Pb2Cd4Se3Te3 (Cm); PBEsol+D3(BJ); conduction-band effective mass: 0.31 m_e
C₄H₁₀NO₅Re (No. 29), at 1.5 GPa; r2SCAN+D3(BJ) (remark: doubtful); conduction-band effective mass: 7.39 m_e
CuRbCs₄O₂Se (No. 123); DFT (r2SCAN); conduction-band effective mass: 0.53 m_e
NiBaO₂ (No. 63), under biaxial strain of +2.4% in the (100) plane; DFT (r2SCAN) (remark: doubtful); conduction-band effective mass: 1.53 m_e
In₂Ba₂O₅ (No. 14); DFT (r2SCAN); conduction-band effective mass: 0.43 m_e
SrH4O2Br2 (C2/m); DFT (PBEsol); conduction-band effective mass: 0.44 m_e
cubic double perovskite WZnSr₂O₆; DFT (r2SCAN); conduction-band effective mass: 1.68 m_e
SrGe₂I₆ (No. 12), +2% biaxial strain in (001), no Poisson relaxation; mBEEF; conduction-band effective mass: 0.56 m_e
Sb₄SSeTe₄ (No. 8); rVV10 (remark: doubtful: the gap is so narrow that the bands may be inverted); conduction-band effective mass: 0.20 m_e
CdZnCaSO₆ (No. 146); DFT (r2SCAN); conduction-band effective mass: 0.33 m_e
CBr₄ phase II, at 8 GPa; rev-vdW-DF2; conduction-band effective mass: 1.68 m_e
C₂₂H₁₂Se₄ (No. 2), using the C₂₂H₁₂S₄ cell parameters; r2SCAN+D3(BJ); conduction-band effective mass: 1.72 m_e
BiBa₂Li₂Sb (No. 74), +2% biaxial strain in (001), no Poisson relaxation; DFT (PBEsol) (remark: doubtful: the gap is so narrow that the bands may be inverted); conduction-band effective mass: 0.55 m_e
C₈H₆N₂O₂S₄ (No. 2), at 1.5 GPa; HSE06+D3; conduction-band effective mass: 0.87 m_e
C₂I₄O₂Pt₂ (No. 15), under biaxial strain of -2.25% in the (001) plane; HSE06+D3(BJ) (remark: doubtful); conduction-band effective mass: 1.84 m_e
ZnCdMgSe₂S (No. 1), P1 configuration, 56% heteroatomic pairs; DFT (r2SCAN); conduction-band effective mass: 0.17 m_e
GaAl4N2As3 (I-4m2); PBEsol+D3(BJ); conduction-band effective mass: 0.18 m_e
MgC2 (C2/m); hybrid DFT (HSE06); conduction-band effective mass: 0.44 m_e
C4H10N4Se2 (P21/c); OFR2; conduction-band effective mass: 1.04 m_e
NbScO₄ (No. 115); WC (remark: doubtful); conduction-band effective mass: 0.58 m_e
Zn4S2SeTe (Pm), -2.4% biaxial strain in the (001) plane, other dimensions held; DFT (LDA); conduction-band effective mass: 0.14 m_e
Ti₂ZrSr₃O₉ (No. 164); TASK; conduction-band effective mass: 0.70 m_e
Sb4SeO7 (P-1); r2SCAN+D3(BJ) (remark: doubtful: the gap is so narrow that the bands may be inverted); conduction-band effective mass: 0.85 m_e
SrRaSTe (No. 160), using the BaSrSTe cell parameters; DFT (PBEsol); conduction-band effective mass: 0.38 m_e